| Crystal | Case | Method | Remark | Result |
|---|---|---|---|---|
| anatase-type TiO2 containing 1 oxygen vacancy and 2 Ti-site Al for every 12 formula units | P1, one SQS relaxed to σij = 0, ideal anatase frame with a ≤ b, single domain, 0 K, constant strain | DFT-LDA | the same calculation in r2SCAN+rVV10 missed its lab check | dielectric constant along b between fields of ±1 MV/cm 35.8; b-axis induced polarization at E = 1 MV/cm (stiffer bias polarity) 3.08 μC/cm²; energy stored per unit volume in a 1 MV/cm field along the stiffer of the ±b directions 1.53 J/cm³; P_ind along b at 1 MV/cm (softer field polarity) 3.08 μC/cm²; b-axis energy storage density (ESD) at 1 MV/cm in the softer sense 1.54 J/cm³ |
| anatase-phase TiO2 | film orientation: (101), biaxial strain: +3%, SG: C2/m, axes: ideal anatase cell, T: 0 K, single domain, constant strain | r²SCAN+rVV10 with PBEsol's Born charges and ε∞ | this method missed its lab check | effective out-of-plane k value over ±1 MV/cm 44.1; out-of-plane induced polarization at 1 MV/cm 3.82 μC/cm²; electrostatic energy density stored at 1 MV/cm along the film normal 1.90 J/cm³ |
| rutile-phase TiO2 doped substitutionally with 1 Sc in place of Ti and interstitially with 1 H per 8 formula units | lowest in energy of the configurations sampled, zero-stress P1 structure, undistorted rutile axes a ≤ b, monodomain at 0 K with strain held fixed | DFT-LDA | the same calculation in r2SCAN+rVV10 missed its lab check; undoped rutile TiO2 comes out much too soft | relative permittivity εr in the c direction from the D–E chord between ±1 MV/cm 90.5; P_ind (1 MV/cm, c axis, stiffer polarity) 7.89 μC/cm²; stored energy density U for a 1 MV/cm field in the less polarizable sense of the c axis 3.91 J/cm³; field-induced polarization at 1 MV/cm along c (softer field polarity) 7.96 μC/cm²; Wst at 1 MV/cm (field along the softer of ±c) 3.97 J/cm³ |
| anatase TiO2 co-doped with 2 Ga and 1 W on Ti sites per 8 formula units | minimum-energy arrangement among those tried, cell and ions relaxed to zero stress, Cm, a ≤ b along the undistorted anatase axes, single-domain state, fixed cell, 0 K | r²SCAN+rVV10 with PBEsol's Born charges and ε∞ | this method missed its lab check | dielectric constant along b between fields of ±1 MV/cm 41.2; b-axis induced polarization at E = 1 MV/cm (stiffer bias polarity) 3.51 μC/cm²; energy stored per unit volume in a 1 MV/cm field along the stiffer of the ±b directions 1.73 J/cm³; P_ind along b at 1 MV/cm (softer field polarity) 3.62 μC/cm²; b-axis energy storage density (ESD) at 1 MV/cm in the softer sense 1.79 J/cm³ |
| Ge-doped rutile TiO2 (4 Ge replacing Ti in 8 formula units) | single SQS, relaxed to zero stress, space group Cm, ideal rutile axes a ≤ b, single domain, 0 K, constant strain | r²SCAN+rVV10 with PBEsol's Born charges and ε∞ | this method missed its lab check; seems to include a switch that may be irreversible; the cell is polar, so this may be a frozen ferroelectric's response; undoped rutile TiO2 comes out much too soft | dielectric constant along b between fields of ±1 MV/cm 88.0; b-axis induced polarization at E = 1 MV/cm (stiffer bias polarity) 4.34 μC/cm²; energy stored per unit volume in a 1 MV/cm field along the stiffer of the ±b directions 2.05 J/cm³; P_ind along b at 1 MV/cm (softer field polarity) 11.06 μC/cm²; b-axis energy storage density (ESD) at 1 MV/cm in the softer sense 2.01 J/cm³ |
| perovskite-type KTaO3 | stress-free, space group Pm-3m, pseudocubic axes a ≤ b ≤ c, single domain at 0 K and fixed strain | DFT-LDA | the same calculation in r2SCAN+rVV10 missed its lab check; the soft mode is very sensitive to the pseudopotentials | relative permittivity εr in the c direction from the D–E chord between ±1 MV/cm 121; induced polarization ΔPc (E ∥ c, 1 MV/cm) 10.61 μC/cm²; stored energy density at 1 MV/cm along the c axis 4.67 J/cm³ |
| 4-formula-unit SrTiO3 perovskite supercell with 1 Zr substituted for Ti | (111) film at 0% biaxial strain, space group P1, pseudocubic axes a ≤ b ≤ c, single domain at 0 K and fixed strain | r²SCAN+rVV10 with PBEsol's Born charges and ε∞ | this method missed its lab check; for one orientation of the dopants; seems to include a switch that may be irreversible; the cell is polar, so this may be a frozen ferroelectric's response; omits the quantum motion that keeps real SrTiO3 non-polar | effective out-of-plane k value over ±1 MV/cm 164; through-thickness polarization induced by a 1 MV/cm field (polarity with the weaker response) 6.35 μC/cm²; energy stored per unit volume at a through-thickness field of 1 MV/cm of the stiffer polarity 3.02 J/cm³ |
| Ruddlesden-Popper Sr3Ti2O7 | stress-free, space group I4/mmm, the ideal Ruddlesden-Popper cell's axes a ≤ b, single domain at 0 K and fixed strain | DFT-LDA | the same calculation in r2SCAN+rVV10 missed its lab check | dielectric constant along b between fields of ±1 MV/cm 106; b-axis polarization induced by an electric field of 1 MV/cm 9.28 μC/cm²; energy storage density at 1 MV/cm along b 4.35 J/cm³ |
| (La, Al) co-substituted perovskite SrTiO3 (1 La on Sr sites and 1 Al on Ti sites per 8 formula units) | monodomain at 0 K and constant strain, one unstressed quasi-random configuration, SG P1, pseudocubic lattice parameters a ≤ b ≤ c | r²SCAN+rVV10 with PBEsol's Born charges and ε∞ | this method missed its lab check; the cell is polar, so this may be a frozen ferroelectric's response; omits the quantum motion that keeps real SrTiO3 non-polar | large-signal εr (E ∥ a, ±1 MV/cm) 138; P(1 MV/cm) − P(0) along a in the stiffer sense 11.63 μC/cm²; Wst (1 MV/cm, E ∥ a, stiffer sense) 4.83 J/cm³; polarization change ΔP along a under 1 MV/cm applied in the dielectrically softer sense 12.63 μC/cm²; volumetric energy density on charging to 1 MV cm⁻¹ in the dielectrically softer sense along a 5.13 J/cm³ |
| (100)-oriented TiO2/HfO2 superlattice in the rutile structure | 3 and 1 cation planes in turn, stress-free, space group P2, the ideal rutile cell's axes, single domain at 0 K and fixed strain | DFT (PBEsol) | the same calculation in r2SCAN+rVV10 missed its lab check; the cell is polar, so this may be a frozen ferroelectric's response; undoped rutile TiO2 comes out much too soft | relative permittivity perpendicular to the layers, evaluated between ±1 MV/cm 63.4; out-of-plane ΔP at E = 1 MV/cm 5.52 μC/cm²; capacitive energy density with an electric field of 1 MV/cm across the layers 2.73 J/cm³ |
| rutile TiO2 with 2 Al for Ti and 1 O vacancy in 8 formula units | lowest arrangement found, (100) film at +1% biaxial strain, space group P1, the ideal rutile cell's axes, single domain at 0 K and fixed strain | DFT-LDA | the same calculation in r2SCAN+rVV10 missed its lab check; undoped rutile TiO2 comes out much too soft | effective out-of-plane k value over ±1 MV/cm 30.1; through-thickness polarization induced by a 1 MV/cm field (polarity with the weaker response) 2.49 μC/cm²; energy stored per unit volume at a through-thickness field of 1 MV/cm of the stiffer polarity 1.23 J/cm³ |
| rutile-phase TiO2 doped substitutionally with 1 Ga in place of Ti and interstitially with 1 H per 16 formula units | lowest in energy of the configurations sampled, zero-stress P1 structure, undistorted rutile axes a ≤ b, monodomain at 0 K with strain held fixed | DFT-LDA | the same calculation in r2SCAN+rVV10 missed its lab check; the rutile cell can't hold a distortion that may lower it; undoped rutile TiO2 comes out much too soft | relative permittivity εr in the c direction from the D–E chord between ±1 MV/cm 199; P_ind (1 MV/cm, c axis, stiffer polarity) 17.47 μC/cm²; stored energy density U for a 1 MV/cm field in the less polarizable sense of the c axis 8.14 J/cm³; field-induced polarization at 1 MV/cm along c (softer field polarity) 17.54 μC/cm²; Wst at 1 MV/cm (field along the softer of ±c) 8.20 J/cm³ |
| Al-doped rutile TiO2 with 2 Al replacing Ti and 1 O vacancy per 16 formula units | lowest arrangement found, (100) film at -1% biaxial strain, space group Cm, the ideal rutile cell's axes, single domain at 0 K and fixed strain | DFT-LDA | the same calculation in r2SCAN+rVV10 missed its lab check; the rutile cell can't hold a distortion that may lower it; undoped rutile TiO2 comes out much too soft | effective out-of-plane k value over ±1 MV/cm 72.4; through-thickness polarization induced by a 1 MV/cm field (polarity with the weaker response) 6.26 μC/cm²; energy stored per unit volume at a through-thickness field of 1 MV/cm of the stiffer polarity 3.07 J/cm³ |
| perovskite CaTiO3 with 1 Mg for Ti and 2 Ta for Ti in 8 formula units | lowest arrangement found, stress-free, space group P1, pseudocubic axes a ≤ b ≤ c, single domain at 0 K and fixed strain | DFT (PBEsol) | the same calculation in r2SCAN+rVV10 missed its lab check; seems to include a switch that may be irreversible; the cell is polar, so this may be a frozen ferroelectric's response; r2SCAN+rVV10 overestimates undoped CaTiO3's permittivity | dielectric constant along b between fields of ±1 MV/cm 132; b-axis induced polarization at E = 1 MV/cm (stiffer bias polarity) 9.39 μC/cm²; energy stored per unit volume in a 1 MV/cm field along the stiffer of the ±b directions 3.94 J/cm³; P_ind along b at 1 MV/cm (softer field polarity) 13.88 μC/cm²; b-axis energy storage density (ESD) at 1 MV/cm in the softer sense 4.01 J/cm³ |
| Ruddlesden-Popper Ca3Ti2O7 | (001) film at -2% biaxial strain, space group Cmc21, the ideal Ruddlesden-Popper cell's axes a ≤ b, single domain at 0 K and fixed strain | DFT (PBEsol) | the same calculation in r2SCAN+rVV10 missed its lab check; the cell is polar, so this may be a frozen ferroelectric's response | effective out-of-plane k value over ±1 MV/cm 30.7; out-of-plane induced polarization at 1 MV/cm 2.63 μC/cm²; electrostatic energy density stored at 1 MV/cm along the film normal 1.31 J/cm³ |
| coherent, periodic (110) multilayer of perovskite-phase SrTiO3 and SrHfO3 | 1 and 1 cation planes in turn, stress-free, space group P21, pseudocubic axes a ≤ b, single domain at 0 K and fixed strain | DFT-LDA | the same calculation in r2SCAN+rVV10 missed its lab check; the cell is polar, so this may be a frozen ferroelectric's response; omits the quantum motion that keeps real SrTiO3 non-polar | relative permittivity perpendicular to the layers, evaluated between ±1 MV/cm 50.6; out-of-plane ΔP at E = 1 MV/cm 4.40 μC/cm²; capacitive energy density with an electric field of 1 MV/cm across the layers 2.19 J/cm³ |
| coherent, periodic (111) multilayer of perovskite-phase SrTiO3 and LaScO3 | 2 and 2 cation planes in turn, stress-free, space group P1, pseudocubic axes a ≤ b ≤ c, single domain at 0 K and fixed strain | r²SCAN+rVV10 with PBEsol's Born charges and ε∞ | this method missed its lab check; the cell is polar, so this may be a frozen ferroelectric's response; omits the quantum motion that keeps real SrTiO3 non-polar | relative permittivity perpendicular to the layers, evaluated between ±1 MV/cm 49.9; polarization induced by 1 MV/cm (normal to the layers, in the stiffer sense) 4.22 μC/cm²; energy density stored at 1 MV/cm (normal to the layers, in the stiffer sense) 2.09 J/cm³; polarization induced by 1 MV/cm (normal to the layers, in the softer sense) 4.43 μC/cm²; energy density stored at 1 MV/cm (normal to the layers, in the softer sense) 2.22 J/cm³ |
| 8-formula-unit BaTiO3 perovskite supercell with 6 Sn substituted for Ti | single quasirandom supercell, lattice fixed at its zero-stress parameters, P4mm phase, a ≤ b ≤ c in pseudocubic notation, single-domain state at 0 K | DFT-LDA | not checked against measurements | dielectric constant along b between fields of ±1 MV/cm 26.6; b-axis polarization induced by an electric field of 1 MV/cm 2.27 μC/cm²; energy storage density at 1 MV/cm along b 1.13 J/cm³ |
| 4-formula-unit SrTiO3 perovskite supercell with 1 Hf substituted for Ti | monodomain P1 phase in a (001) film, misfit strain um = +2%, pseudocubic axes a ≤ b, constant-strain conditions, T = 0 K | DFT-LDA | the same calculation in r2SCAN+rVV10 missed its lab check; for one orientation of the dopants; seems to include a switch that may be irreversible; the cell is polar, so this may be a frozen ferroelectric's response; omits the quantum motion that keeps real SrTiO3 non-polar | effective out-of-plane k value over ±1 MV/cm 143; through-thickness polarization induced by a 1 MV/cm field (polarity with the weaker response) 6.03 μC/cm²; energy stored per unit volume at a through-thickness field of 1 MV/cm of the stiffer polarity 2.72 J/cm³ |
| rutile TiO2 with 1 Ca for Ti and 2 Ta for Ti in 16 formula units | lowest arrangement found, stress-free, space group P1, the ideal rutile cell's axes a ≤ b, single domain at 0 K and fixed strain | DFT-LDA | the same calculation in r2SCAN+rVV10 missed its lab check; the rutile cell can't hold a distortion that may lower it; functionals disagree on how polar it is; the cell is polar, so this may be a frozen ferroelectric's response; undoped rutile TiO2 comes out much too soft | relative permittivity εr in the c direction from the D–E chord between ±1 MV/cm 248; P_ind (1 MV/cm, c axis, stiffer polarity) 16.87 μC/cm²; stored energy density U for a 1 MV/cm field in the less polarizable sense of the c axis 7.25 J/cm³; field-induced polarization at 1 MV/cm along c (softer field polarity) 26.80 μC/cm²; Wst at 1 MV/cm (field along the softer of ±c) 12.76 J/cm³ |
| Ruddlesden-Popper Sr2TiO4 with 2 La_Sr + 2 Sc_Ti in a supercell of 4 formula units | lowest arrangement found, stress-free, space group Pc, the ideal Ruddlesden-Popper cell's axes a ≤ b, single domain at 0 K and fixed strain | DFT (PBEsol) | the same calculation in r2SCAN+rVV10 missed its lab check | dielectric constant along b between fields of ±1 MV/cm 29.9; b-axis induced polarization at E = 1 MV/cm (stiffer bias polarity) 2.55 μC/cm²; energy stored per unit volume in a 1 MV/cm field along the stiffer of the ±b directions 1.27 J/cm³; P_ind along b at 1 MV/cm (softer field polarity) 2.56 μC/cm²; b-axis energy storage density (ESD) at 1 MV/cm in the softer sense 1.28 J/cm³ |
| (Al, F) co-doped rutile TiO2 with 2 Al replacing Ti and 2 F replacing O in 8 formula units | single-domain Cm phase, lowest-energy configuration sampled, clamped at its stress-free lattice, 0 K, parent rutile axes ordered a ≤ b | DFT-LDA | the same calculation in r2SCAN+rVV10 missed its lab check; undoped rutile TiO2 comes out much too soft | relative permittivity εr in the c direction from the D–E chord between ±1 MV/cm 66.6; P_ind (1 MV/cm, c axis, stiffer polarity) 5.58 μC/cm²; stored energy density U for a 1 MV/cm field in the less polarizable sense of the c axis 2.71 J/cm³; field-induced polarization at 1 MV/cm along c (softer field polarity) 6.05 μC/cm²; Wst at 1 MV/cm (field along the softer of ±c) 3.03 J/cm³ |
| rutile-type TiO2 | (110) film strained 50% of the way to the lattice of MoO2, space group Imma, the ideal rutile cell's axes a ≤ b, single domain at 0 K and fixed strain | r²SCAN+rVV10 with PBEsol's Born charges and ε∞ | this method missed its lab check; undoped rutile TiO2 comes out much too soft | effective out-of-plane k value over ±1 MV/cm 97.0; out-of-plane induced polarization at 1 MV/cm 8.50 μC/cm²; electrostatic energy density stored at 1 MV/cm along the film normal 4.12 J/cm³ |
| Ruddlesden-Popper Sr3Ti2O7 | (001) film clamped to the lattice of LaNiO3, space group Ccce, the ideal Ruddlesden-Popper cell's axes a ≤ b, single domain at 0 K and fixed strain | DFT-LDA | the same calculation in r2SCAN+rVV10 missed its lab check | effective out-of-plane k value over ±1 MV/cm 32.8; out-of-plane induced polarization at 1 MV/cm 2.81 μC/cm²; electrostatic energy density stored at 1 MV/cm along the film normal 1.41 J/cm³ |
| Ruddlesden-Popper-type Ca4Ti3O10 | stress-free, space group P21/c, the ideal Ruddlesden-Popper cell's axes a ≤ b, single domain at 0 K and fixed strain | DFT-LDA | the same calculation in r2SCAN+rVV10 missed its lab check; the Ruddlesden-Popper cell can't hold tilts that may lower it | dielectric constant along b between fields of ±1 MV/cm 95.5; b-axis polarization induced by an electric field of 1 MV/cm 8.37 μC/cm²; energy storage density at 1 MV/cm along b 3.96 J/cm³ |
| perovskite SrTiO3 with 4 Ca for Sr in 8 formula units | one quasi-random cell, (110) film at -2% biaxial strain, space group Pm, pseudocubic axes a ≤ b, single domain at 0 K and fixed strain | DFT (PBEsol) | the same calculation in r2SCAN+rVV10 missed its lab check; the perovskite cell's tilts and polarity may come from its cation order; for one orientation of the dopants; the cell is polar, so this may be a frozen ferroelectric's response; omits the quantum motion that keeps real SrTiO3 non-polar | effective out-of-plane k value over ±1 MV/cm 116; through-thickness polarization induced by a 1 MV/cm field (polarity with the weaker response) 7.84 μC/cm²; energy stored per unit volume at a through-thickness field of 1 MV/cm of the stiffer polarity 3.61 J/cm³ |
| rutile TiO2 codoped with 1 Al_Ti and 1 Ta_Ti per 8 f.u. | pseudomorphic (101) film on MoO2, lowest-energy arrangement identified, space group P1, parent rutile axes, single-domain constant-strain response at 0 K | DFT (PBEsol) | the same calculation in r2SCAN+rVV10 missed its lab check; for one orientation of the dopants; undoped rutile TiO2 comes out much too soft | effective out-of-plane k value over ±1 MV/cm 106; through-thickness polarization induced by a 1 MV/cm field (polarity with the weaker response) 9.27 μC/cm²; energy stored per unit volume at a through-thickness field of 1 MV/cm of the stiffer polarity 4.34 J/cm³ |
| 8-formula-unit SrZrO3 perovskite supercell with 2 Ba substituted for Sr | single quasirandom supercell, lattice fixed at its zero-stress parameters, P21/m phase, a ≤ b ≤ c in pseudocubic notation, single-domain state at 0 K | DFT (PBEsol) | not checked against measurements | dielectric constant along b between fields of ±1 MV/cm 44.1; b-axis polarization induced by an electric field of 1 MV/cm 3.82 μC/cm²; energy storage density at 1 MV/cm along b 1.92 J/cm³ |
| rocksalt-structured SrO/BaO superlattice with (111) interfaces | repeat unit of 2 + 1 cation layers, cell fully relaxed in P-3m1, pseudocubic a, b, c from shortest to longest, fixed-cell monodomain response at 0 K | DFT (PBEsol) | not checked against measurements | relative permittivity perpendicular to the layers, evaluated between ±1 MV/cm 28.6; out-of-plane ΔP at E = 1 MV/cm 2.44 μC/cm²; capacitive energy density with an electric field of 1 MV/cm across the layers 1.24 J/cm³ |
| 8-formula-unit anatase TiO2 cell containing 4 In_Ti and 2 oxygen vacancies (V_O) | most stable configuration found, cell and ions fully relaxed, C2/m symmetry, ideal anatase axes (a ≤ b), single-domain response at fixed strain, T = 0 K | r²SCAN+rVV10 with PBEsol's Born charges and ε∞ | this method missed its lab check; the anatase cell is partly reconstructed | relative permittivity εr in the c direction from the D–E chord between ±1 MV/cm 15.8; induced polarization ΔPc (E ∥ c, 1 MV/cm) 1.31 μC/cm²; stored energy density at 1 MV/cm along the c axis 0.65 J/cm³ |
| perovskite CaTiO3 with 2 substitutional Nb_Ti and 1 V_Ca in 8 formula units | most favorable arrangement found, cell and ions relaxed, space group P1, pseudo-cubic axes with a ≤ b ≤ c, monodomain fixed-strain response at 0 K | r²SCAN+rVV10 with PBEsol's Born charges and ε∞ | this method missed its lab check; the cell is polar, so this may be a frozen ferroelectric's response; r2SCAN+rVV10 overestimates undoped CaTiO3's permittivity | large-signal εr (E ∥ a, ±1 MV/cm) 117; P(1 MV/cm) − P(0) along a in the stiffer sense 10.01 μC/cm²; Wst (1 MV/cm, E ∥ a, stiffer sense) 4.81 J/cm³; polarization change ΔP along a under 1 MV/cm applied in the dielectrically softer sense 10.51 μC/cm²; volumetric energy density on charging to 1 MV cm⁻¹ in the dielectrically softer sense along a 4.94 J/cm³ |
| rutile TiO2 with 4 Al for Ti and 2 O vacancies in 12 formula units | lowest arrangement found, stress-free, space group Pmma, the ideal rutile cell's axes a ≤ b, single domain at 0 K and fixed strain | r²SCAN+rVV10 with PBEsol's Born charges and ε∞ | this method missed its lab check; undoped rutile TiO2 comes out much too soft | relative permittivity εr in the c direction from the D–E chord between ±1 MV/cm 40.9; induced polarization ΔPc (E ∥ c, 1 MV/cm) 3.53 μC/cm²; stored energy density at 1 MV/cm along the c axis 1.76 J/cm³ |